Calculated properties

r²SCAN+rVV10 predicts that an F atom (bonded to Mo, and to Si of the surface; one of 3 alike) of intact adsorbed MoF6 on bare CoSi2(111), ending in a Si-Co-Si trilayer (coverage 0.91 per nm²) (remark: partly dissociated, with a bond stretched by over 18%; at best metastable, as a reacted form is lower) has a F-Mo bond distance of 2.24 angstrom, a F–Si bond length to the surface of 1.69 angstrom and a z coordinate relative to the highest non-hydrogen atom of the slab without adsorbate of 1.4 angstrom.
r²SCAN+rVV10 gives an F atom (in F6Mo; bonded to Mo; one of 3 alike) of reacted MoF6 (turned into F6MoO (with O from the slab, on Zn)) on wurtzite ZnO(10-10) hydroxylated to 3.0 terminal and 3.0 bridging OH plus 3.0 adsorbed H2O per nm² (adsorbed at an areal density of 0.75/nm²) (remark: other products may be lower) a F-Mo bond distance of 1.87 angstrom and a z coordinate relative to the highest non-hydrogen atom of the slab without adsorbate of 1.9 angstrom.
r²SCAN+rVV10 predicts that an F atom (in F5Mo; bonded to Mo; accepting an H bond from O; one of 4 alike) of reacted MoF6 (split into F5MoO (with O from the slab, on In) and F (on In)) on hydroxylated bixbyite In2O3(111), with 3.4 bridging OH per nm² (coverage 0.56 per nm²) (remark: other products may be lower) has a F-Mo bond distance of 1.86 angstrom, an acceptor···H separation in the H bond accepted from O–H of 2.19 angstrom and a z coordinate relative to the highest non-hydrogen atom of the slab without adsorbate of 2.6 angstrom.